Simulation summary

1. As6S5 in P1, triclinic, spin polarization neglected: r2SCAN+rVV10 computed smallest direct band-gap energy Eg,dir 1.79 eV
2. Er3Ru2GaGe2 in Cmc21, orthorhombic: r2SCAN meta-GGA V/N 19.5 Å^3/atom
3. (10-110)-oriented Hf3Ta2C5 surface in R-3m, rhombohedral: r2SCAN meta-GGA (remark: on (1 0 −1 10), with the saddle 0.05 eV below the gas) activation barrier Ea for dissociative adsorption of NH3(g) calculated with the r2SCAN functional 0.00 eV
4. La2NiHfO6 in P21/c, monoclinic: r2SCAN+U bulk modulus B0 162 GPa
5. Sr3NiAs2S2 in Cmcm, orthorhombic: HSE06 hybrid DFT computed smallest direct band-gap energy Eg,dir 1.07 eV, computed Eg^SOC 1.04 eV
6. SnTe in Pnma, (100) surface: r2SCAN meta-GGA γ_surf 0.11 J/m^2
7. (010)-oriented orthorhombic bismuth orthoniobate surface: r2SCAN meta-GGA IP 5.56 eV
8. (010)-oriented HfTi2Al surface in Cmcm, orthorhombic: r2SCAN meta-GGA E_vac − EF 4.11 eV
9. MgGe2SeCl4 in P3m1, trigonal: r2SCAN meta-GGA ρ_calc 3.09 g/cm^3, decomposition energy (negative if stable) 72 meV/atom, energy of cohesion 3.29 eV per atom
10. Gd12CuIn3O24 in R-3, rhombohedral: r2SCAN meta-GGA ρ_calc 7.54 g/cm^3, decomposition energy (negative if stable) 22 meV/atom, energy of cohesion 6.34 eV per atom
11. Hf2TaC3 in P-3m1, trigonal: r2SCAN meta-GGA ΔHf -0.99 eV per atom
12. (010)-oriented CsIr2B2 surface in Pmna, orthorhombic, alternative termination: r2SCAN+rVV10 (remark: perhaps lowered by a distortion) γ_surf 0.60 J/m^2
13. GdBiO3 in R-3, rhombohedral: r2SCAN meta-GGA magnetic moment per atom 0.00 μB per atom
14. Cs3Li2SiAs3 in C2/m, monoclinic: optB86b-vdW magnetic moment per atom 0.00 μB per atom
15. (01-12)-oriented Sc3Zr5N8 surface in R-3m, rhombohedral: r2SCAN+rVV10 γ_surf 1.78 J/m^2
16. (121)-oriented perovskite SrIrO3 surface in Pnma, orthorhombic: r2SCAN meta-GGA γ_surf 1.30 J/m^2